Calculated properties

Task: estimate the r2SCAN+rVV10 result for the (01-18) surface of Sb8S3 (R-3m) (remark: perhaps lowered by a distortion).
Answer: surface energy 0.45 J/m²

Task: estimate the r2SCAN+rVV10 result for Ag2BeSnTe4 (I-4).
Answer: Wulff-averaged surface energy 0.46 J/m², flatness of the crystal's equilibrium form 1, elongation of the equilibrium crystal shape 1.01, equilibrium morphology sphericity 0.94 and E$_f$ of a 5 nm nanoparticle -0.104 eV/atom

Q: What does rev-vdW-DF2 give for (SF6)7(AsF6) (Im-3m) (remark: the magnetic order is undecided)?
A: The maximum local magnetic moment is 0.14 μB, the μ$_{0M}$ is 0.01 T and the absolute DOS spin polarization at E$_F$ is 59 %.

Task: estimate the PET-MAD, on structures that it relaxed and DFT didn't result for Zn$_3$Ni$_4$Mn (01-18) (R-3m) (remark: on (01−18), next to Mn and Ni).
Answer: E$_{ads}$(dissociated H$_2$S, adjacent fragments, MLIP//MLIP) -2.36 eV

Q: What does RPBE give for Mn$_4$Zr$_3$Ge$_4$ (121) (Immm)?
A: The RPBE-calculated hydrogen adsorption energy ΔE_H* is -0.79 eV, the RPBE-calculated sulfur adsorption energy ΔE_S* is -2.54 eV and the RPBE adsorption energy difference E$_{ads}$(H) − E$_{ads}$(S) is 1.74 eV.

Q: What does RPBE give for ZrGeSi (021) (Cmcm)?
A: The RPBE-calculated hydrogen adsorption energy ΔE_H* is 0.01 eV, the RPBE-calculated chlorine adsorption energy ΔE_Cl* is -0.86 eV and the RPBE adsorption energy difference E$_{ads}$(H) − E$_{ads}$(Cl) is 0.87 eV.

Task: estimate the RPBE result for Pd$_3$B (001) (Pnma).
Answer: RPBE-calculated hydrogen adsorption energy ΔE_H* -0.26 eV

Task: estimate the r2SCAN result for Pu$_6$NpO$_{12}$ (R-3).
Answer: volumetric mass density 10.92 g/cm^3, ΔE vs. competing phases -9 meV per atom, cohesive energy per atom 6.59 eV/atom and density of states at the Fermi energy 1.11 per eV per atom